Calculated properties

1. β-tantalum metal [P42/mnm]: r2SCAN meta-GGA magnetic moment per atom 0.00 μ_B/atom
2. AlIr2O6 [C2/m]: r2SCAN meta-GGA (remark: the magnetic order is undecided) magnetic moment per atom 0.01 μ_B/atom
3. In9RhTe8 [R-3]: r2SCAN+rVV10 magnetic moment per atom 0.00 μ_B/atom
4. La4Mg3O9 [Cmc21]: HSE06 hybrid DFT magnetic moment per atom 0.00 μ_B/atom
5. Ti2BN [Cmcm]: r2SCAN meta-GGA magnetic moment per atom 0.00 μ_B/atom
6. Ti2Cd2B3 [P-3m1]: r2SCAN+rVV10 magnetic moment per atom 0.00 μ_B/atom
7. ZrMo3N3 [P4mm]: r2SCAN meta-GGA (remark: the magnetic order is undecided) magnetic moment per atom 0.00 μ_B/atom
8. SrLaFeMoO6 [P21/c]: r2SCAN meta-GGA magnetic moment per atom 0.30 μ_B/atom
9. Nb24O25 [Pm-3m]: r2SCAN meta-GGA magnetic moment per atom 0.00 μ_B/atom
10. K2NaSc9In6Se18 [Cmcm]: r2SCAN meta-GGA magnetic moment per atom 0.00 μ_B/atom
11. Li7V8B18F2 [P-3m1]: r2SCAN meta-GGA magnetic moment per atom 0.00 μ_B/atom
12. Ca5La5Ge6 [Amm2]: r2SCAN meta-GGA magnetic moment per atom 0.06 μ_B/atom
13. Mg15Zn4O19 [C2/m]: HSE06 hybrid DFT magnetic moment per atom 0.00 μ_B/atom
14. Sr3Cu3Mn2O4S3 [Pmm2]: r2SCAN meta-GGA magnetic moment per atom 0.00 μ_B/atom
15. LiHfGeTaO6 [R3m]: r2SCAN meta-GGA magnetic moment per atom 0.00 μ_B/atom
16. ScMo2In2C2 [P63/mmc]: r2SCAN meta-GGA magnetic moment per atom 0.00 μ_B/atom